[r²SCAN] Y3ScGe8 (C222): density of states within about 0.4 eV of the Fermi energy = 0.358 states/eV per atom, mixing enthalpy with respect to I41/amd YGe₂ and I41/amd ScGe₂ = 12.47 meV atom⁻¹
[r²SCAN] NaCoNi₂O₆ (010) surface (#12), 12.5 Å thick: specific surface energy = 1.55 J/m2
[r²SCAN] Ga₇AlP₄As₄ (#160), Cd at the Ga position (site 2 of 7), Cd doping level: 4.76%: lattice parameter a = 3.935 Å, cell parameter along the c axis = 77.53 Å, mean dopant-site bond length (CN = 4) = 2.573 Å, relative variation of the volume per atom = 0.770 %
[HSE06+D3(BJ)] Hf₂TaS₄Se₂ (#12), 2D sheet, 2L: density of states within about 0.2 eV of the Fermi energy = 0.262 states/eV per atom